DFT results

Compound & Symmetry & System & Method & Remark & Result & expt. \\
\hline
ScInO3 & Imma, #74 & - & GGA-PBEsol & without LO-TO splitting & maximum zone-center phonon frequency (no LO-TO splitting) 671 cm-1 & - \\
Ag3BaSi & R3m, #160 & - & PET-MAD-S 1.6 (machine-learned potential) & - & E_form -0.18 eV atom⁻¹ & - \\
Ga4In2As3Sb3 & P3m1, #156 & - & DFT-LDA & doubtful: it includes the strain energy of another functional's geometry & E_form -0.16 eV atom⁻¹ & - \\
W3NbO8 & R3m, #160 & - & HSE06+D3(BJ) & - & calculated band-gap energy 0.00 eV & - \\
ordered Hg0.5Mg0.5Se0.75Te0.25 & P-4m2, #115 & - & HSE & - & calculated band-gap energy 1.00 eV & - \\
GaAlIn2Sb4 & Cm & - & r²SCAN & - & calculated band-gap energy 0.37 eV & - \\
ordered MgSn0.5Si0.5P2 & I-4, #82 & - & PET-OMat-S (machine-learned potential) & without LO-TO splitting & maximum zone-center phonon frequency (no LO-TO splitting) 447 cm-1 & - \\
CuLi4NI2 & Immm, #71 & - & r²SCAN & - & lowest zone-center optical phonon frequency (negative if imaginary) 55.20 cm-1 & - \\
In2ZnNb & P4/mmm, #123 & - & DFT-LDA & - & cell volume per atom 17.8 A^3/atom & - \\
SiO2 (silica) & Ibam, #72 & uniaxial strain ε = -2.4% along [100] & GGA-PBEsol & - & energy relative to the unstrained structure 0.920 meV per atom; σ (uniaxial, tension positive) -0.981 GPa & - \\
HfSnK2TeSe3 & Pm, #6 & - & GGA-PBEsol & - & polycrystalline shear modulus in the Voigt-Reuss-Hill approximation 20.71 GPa; Young's modulus (Voigt–Reuss–Hill average) 51.42 GPa; highest Gamma-point phonon wavenumber of the calculated cell 178.1 cm-1; mixing energy relative to K2SnHfSe4 and K2SnHfTe4 in the P2/m structure 9.617 meV per atom; VRH Poisson's ratio 0.241; polycrystalline longitudinal sound velocity 3.385 km s⁻¹ & - \\
SnCdS2 & C2/m, #12 & - & r²SCAN & - & lowest zone-center optical phonon frequency (negative if imaginary) 29.80 cm-1 & - \\
stannite-type CZTSe & - & - & PET-MAD-S 1.6 (machine-learned potential) & - & mean κ_lat (T = 300 K) 5.952 W/m-K; in-plane (⊥ c) lattice thermal conductivity at 300 K 6.139 W/m-K; lattice thermal conductivity parallel to c (300 K) 5.577 W/m-K; κl,avg (300 K, no isotope scattering) 6.020 W/m-K & thermal conductivity = 3.2 W/(m K) (stannite, 298 K) \\
TaTi2ZrN4 & R3m, #160 & - & PET-OMAD-S (machine-learned potential) & - & polycrystalline shear modulus in the Voigt-Reuss-Hill approximation 137.7 GPa; Young's modulus (Voigt–Reuss–Hill average) 352.1 GPa; elastic modulus C11 435.9 GPa; elastic modulus C12 149.9 GPa; elastic modulus C13 204.4 GPa; elastic modulus C33 390.4 GPa & - \\
Al3PdSr3Ge2 & P-62m, #189 & - & GGA-PBEsol & - & E_form -0.55 eV atom⁻¹ & - \\
ordered Mg0.5Cd0.5S0.75Se0.25 & R3m, #160 & - & r2SCAN+rVV10 & - & cell volume per atom 24.6 A^3/atom & - \\
LuSr2PO6 & Fm-3m, #225 & - & WC & doubtful: it includes the strain energy of another functional's geometry & E_form -2.92 eV atom⁻¹ & - \\
NbScSr2O6 & C2/m, #12 & [001]–[010] shear strain: +3.6% & GGA-PBEsol & without LO-TO splitting & maximum zone-center phonon frequency (no LO-TO splitting) 805 cm-1 & - \\
Pd2Ca2Si & Immm, #71 & - & SG4 & doubtful & DOS near EF (about ±0.2 eV) 0.494 states/eV per atom & - \\
WAlScO6 & P-31c, #163 & - & N12 & - & E_form -2.60 eV atom⁻¹ & - \\
Mg3ZrIr4 & P4/mmm & on the lattice of Mg3TaIr4 & LAK & - & calculated band-gap energy 0.00 eV & - \\
LuTeCl & P4/nmm, #129 & lattice fixed to that of CeTeCl & r²SCAN & without LO-TO splitting & maximum zone-center phonon frequency (no LO-TO splitting) 232 cm-1 & - \\
ordered In0.5Al0.5As0.5Sb0.5 & Pmm2, #25 & under biaxial strain of -3.6% in the (100) plane & WC & - & calculated smallest direct gap 0.342 eV & - \\
Ga2Al2PAs3 & R3m & - & GGA-PBEsol & without LO-TO splitting & maximum zone-center phonon frequency (no LO-TO splitting) 377 cm-1 & - \\